{"formula": "Sc2VN3", "sg": "P-3m1, #164", "xc": "DFT-r2SCAN", "heat of formation [eV per atom]": -1.87}
{"formula": "Mn2ZnSi3", "sg": "Amm2", "xc": "DFT-r2SCAN", "heat of formation [eV per atom]": -0.10}
{"formula": "W7Ge", "sg": "P4/mmm, #123", "xc": "DFT-r2SCAN", "heat of formation [eV per atom]": 0.16}
{"formula": "Ba2SiAs4", "sg": "I-42d, #122", "xc": "r²SCAN+rVV10", "heat of formation [eV per atom]": -0.92}
{"formula": "CoMoN2", "sg": "P63/mmc, #194", "xc": "DFT-r2SCAN", "heat of formation [eV per atom]": -0.35}
{"formula": "Na13Sn4TcO18", "sg": "C2, #5", "xc": "r²SCAN+rVV10", "heat of formation [eV per atom]": -1.89}
{"formula": "ZnSiN2", "sg": "I-42d, #122", "xc": "DFT-r2SCAN", "heat of formation [eV per atom]": -0.95}
{"formula": "MnRh3Sb4", "sg": "C2/m", "xc": "r²SCAN+rVV10", "heat of formation [eV per atom]": -0.46}
{"formula": "ThZrSe2S2", "sg": "P2/m, #10", "xc": "r²SCAN+rVV10", "heat of formation [eV per atom]": -1.82}
{"formula": "Cu4FeAl3O8", "sg": "R-3m, #166", "xc": "r²SCAN+U", "heat of formation [eV per atom]": -2.09}
{"formula": "LaAlZrO5", "sg": "P-1", "xc": "DFT-r2SCAN", "heat of formation [eV per atom]": -3.60}
{"formula": "Nb3Ge5", "sg": "I4/mcm", "xc": "DFT-r2SCAN", "heat of formation [eV per atom]": 0.12}